Task: estimate the HSE06 result for the thallium lithium iridium chloride Tl2LiIrCl6 (I4/m) (remark: without LO-TO splitting).
Answer: highest zone-center phonon 331 cm-1